{"compound": "alpha-aluminum(III) oxide", "system": "complex of Ga replacing Al and Zr replacing Al, charge 0, spin 1/2, about C1 symmetry, nucleus: O with 3 Al at 1.80 to 1.96 Å and 1 Zr at 2.07 Å, 2.07 Å from the atom with the most spin", "method": "hybrid DFT (HSE06)", "remark": "this charge is never the stable one", "isotropic ¹⁷O hyperfine coupling a [MHz]": -0.53, "axial ¹⁷O hyperfine coupling b (A∥ = a + 2b) [MHz]": -6.20, "quadrupole coupling eQVzz/h of ¹⁷O [MHz]": 2.31, "field-gradient asymmetry η": 0.37, "net spin on the atom (in its Voronoi cell) [electrons]": 0.066, "net p spin on the atom (in its PAW sphere) [electrons]": 0.016}